We ran PET-MAD-S 1.6 (machine-learned potential) on a neutral missing C atom (site 2 of 4) in trigonal tantalum niobium molybdenum carbide (TaNb6MoC4) in P3m1, no. 156 (48-atom host supercell, chemical potentials taken from the elemental phases) and found that its formation energy E_f is 2.76 eV.

When a (10-10)-oriented surface of trigonal barium titanium vanadium oxide (BaTiV2O8) in P-3m1, no. 164 (slab thickness = 14.3 Å) is calculated with vdW-DF3-opt1, the E_vac − E_CBM is 5.40 eV.

When a (101)-oriented surface of tetragonal palladium germanide (Pd2Ge) in I4/mmm, no. 139 (slab thickness = 13.3 Å) is calculated with sX-LDA (remark: doubtful: it includes the strain energy of another functional's geometry), the surface energy per unit area is 0.85 J/m^2.

When Li2WO4-IV is calculated with sX-LDA, the theoretical minimum direct energy gap is 5.042 eV.

When cubic palladium fluoride (PdF2) in Pa-3, no. 205 is calculated with GGA-PBEsol, the DOS near E_F (about ±0.4 eV) is 0.718 states/eV per atom.

We ran r²SCAN+SOC on a neutral Pd interstitial in tetragonal intermetallic YPt2Pd in P4/mmm, no. 123 (32-atom host supercell, chemical potentials taken from the elemental phases) (remark: doubtful: it includes the strain energy of another functional's geometry) and found that its formation energy E_f is 1.84 eV.

When tetragonal silver indium bismuth telluride (AgIn2BiTe2) in I-4m2, no. 119 is calculated with r²SCAN, the unit-cell parameter a is 4.649 angstrom, the unit-cell edge length c is 19.77 angstrom, the density is 6.232 g/cm^3, the avg. NN distance r_NN is 2.834 angstrom and the Bi–neighbour distance averaged over the 4 closest atoms is 2.892 angstrom.

When substitutional Si on the As site (12-fold site) in tetragonal Ca2Mg5As3N2 in I4/mmm, no. 139 (1 of 12 replaced) is calculated with GGA-PBEsol, the substitution energy E_sub is 1.94 eV.